Computed values

AlN (101̄0) surface, NH₂:Al = 1:1 and H:N = 1:1 in the top layer, NH₂ on Al and H on N, reaction N-H* + N-AlMeCl* → (N)2AlCl* + CH4 (later ligand exchange; following N-H* + AlMe2Cl → N-AlMeCl* + CH4; the grafted Al is bonded to one N and one NH2 of the surface), 0.93 nm² cell
functional: r2SCAN+rVV10
TS distance between the H and C atoms that become bonded: 1.36 angstrom
TS distance between the Al and N atoms that become bonded: 1.98 angstrom
TS bond length of the N–H bond that is cleaved: 1.41 angstrom
TS bond length of the Al–C bond that is cleaved: 2.28 angstrom
lower bound on ν‡ (imaginary mode, absolute value): 1279 cm^-1